Within GGA-PBEsol, rhombohedral AuIn2Pd2Sb in No. 166 (remark: without LO-TO splitting) is found to have a highest zone-center phonon of 181 cm-1. Within TM, monoclinic Nb3SeTe8 in No. 12 (shear strain of +1.12% between the [100] and [010] directions) is found to have a density of states within about 0.4 eV of the Fermi level of 0.675 states/eV per atom. Within r²SCAN, orthorhombic BaIrGe3 in No. 42 is found to have a density of states within about 0.4 eV of the Fermi level of 0.387 states/eV per atom. Al4PAs3 in P-4m2 was studied in PET-MAD-S 1.6+D3(BJ) (machine-learned potential), where its lowest optical phonon at the zone centre (negative if imaginary) equals 86.59 cm⁻¹, its mean lattice thermal conductivity at 300 K equals 58.10 W/(m K), its lattice thermal conductivity across the c axis at 300 K equals 63.70 W/(m K), its lattice thermal conductivity along the c axis at 300 K equals 46.91 W/(m K) and its mean lattice thermal conductivity at 300 K with a single isotope of each element equals 58.10 W/(m K).